First-principles data

Calculations on intermetallic Sr₃Pt (P6₃22) with optB88-vdW yield a theoretical band-gap energy of 0.0 eV.